Crystal & Symmetry & Case & Functional & net magnetization [μB per atom] \\
\hline
Ti5Ga3 & I4/mcm, tetragonal & - & PBEsol & 0.23 \\
LaCoNiP2 & - & slab model of the (100) surface, thickness: approx. 8 Å & r2SCAN & 0.14 \\
UV2O6 & P-31m, trigonal & - & PBEsol & 0.44 \\
WFe2Ni & I-4m2, tetragonal & (100) slab, slab thickness = 7.2 Å & HSEsol & 1.17 \\